In0.5Al0.5As/Hg0.1875Cd0.8125S heterojunction on Hg0.3125Cd0.6875S(110)
functional: HSE06 + spin-orbit coupling
remark: this method failed a lab check: barrier for electrons
conduction band lineup (second layer measured from the first layer): -0.652 eV

Ti (10-10)/WTe2 (001) interface
functional: r²SCAN+rVV10
work of separation: 1.80 J m⁻²
shortest interatomic distance across the interface: 2.67 Å
contact potential: -0.748 eV

Pt2B (0001)/Au (111) interface
functional: r²SCAN+rVV10
work of separation: 3.23 J m⁻²
shortest interatomic distance across the interface: 2.89 Å
contact potential: 0.175 eV

Nb3Au (100)/Pd4S (001) interface
functional: r²SCAN+rVV10
work of separation: 4.89 J m⁻²
shortest interatomic distance across the interface: 2.50 Å
contact potential: -0.968 eV